DFT results

Formula & Symmetry & System & Method & Shear modulus of elasticity [GPa] & Young's modulus E [GPa] \\
\hline
B1 BaSe & - & - & r2SCAN+rVV10 & 24 & 59 \\
La$_2$In$_3$ & P4/mbm & - & r²SCAN & 27 & 68 \\
MnSbO2F4 & P1 & - & r2SCAN+U & 40.1 & 93 \\
SrMg$_2$FeH$_8$ & P$\bar{3}$m1 & no spin & r²SCAN & 48.3 & 113 \\
ZrV3P2 & Pmn21 & no spin & r²SCAN & 114 & 286 \\
CrMn & P4/nmm & - & r²SCAN & 75 & 175 \\
MoBeP & Pnma & - & r²SCAN & 88 & 229 \\
LuAlB4 & Cmmm & - & PBE & 151 & 355 \\
RbBeP & P6$_3$/mmc & - & r2SCAN+rVV10 & 36.7 & 87.8 \\
Ti$_3$ZnGa$_3$Al$_3$ & Amm2 & - & r²SCAN & 79 & 194 \\
NaCeMo$_2$O$_8$ & I$\bar{4}$ & - & r²SCAN & 33 & 87 \\
HfCo$_4$Ge$_2$ & P4$_2$/mnm & - & PBE & 70 & 186 \\
LuNiGe2 & Immm & - & r²SCAN & 60.6 & 155 \\
La$_3$Pt$_3$Bi$_4$ & I$\bar{4}$3d & - & r²SCAN & 23 & 63 \\
LaOs3BeB & P63/mmc & - & r²SCAN & 71 & 192 \\
WP & P$\bar{6}$m2 & - & PBE & 142 & 356 \\
Cs$_2$AgNbS$_4$ & Fddd & - & r2SCAN+rVV10 & 8 & 20 \\
CrFeBe4 & F-43m & no spin & r²SCAN & 170 & 395 \\
ScNb$_2$B$_4$ & Immm & - & r²SCAN & 215 & 498 \\
FeNiB$_2$ & Pmc2$_1$ & no spin & r²SCAN & 160 & 410 \\
Lu$_3$GaC & Pm$\bar{3}$m & - & r²SCAN & 83.6 & 194 \\
scheelite-type BaMoO4 & I41/a & - & r²SCAN & 26 & 68 \\
Ca$_2$PbS$_3$ & Immm & - & r²SCAN & 37 & 92 \\
Ho$_3$Ta$_2$B$_{10}$ & P6/mmm & - & PBE & 207 & 472 \\